Computed values

compound  symmetry  functional  remark  formation energy from the elements [eV atom⁻¹]
HfNb₂V₃N₆  P312  r2SCAN meta-GGA  doubtful  -1.2
Ag₂GeSSe₂  Imm2  HSE06 hybrid DFT  -  -0.2
ScZrRuIr  F4̄3m  revTPSS  -  -0.8
WCo  P4/mmm  OFR2  -  0.1
YRhCuZn  F-43m  HSE06 hybrid DFT  -  -0.5
In₃Al₃PN₅  P3m1  HSE06 hybrid DFT  doubtful: it includes the strain energy of another functional's geometry  -0.4
Nb₃TiC₂Ge₂  P3m1  PET-OMat-S (machine-learned potential)  -  -0.6
ZnAlB4  P6/mmm  RPA@r²SCAN  -  0.1
Pd5Mn  Cmmm  HSE06 hybrid DFT  -  -0.4
Al₂PSbO₈  Cmmm  DFT-LDA  -  -2.6
Hf₂TiRh₉  P3̄m1  HSE06 hybrid DFT  -  -0.9
V6AgNi  Pm-3  PET-OMat-S (machine-learned potential)  -  0.1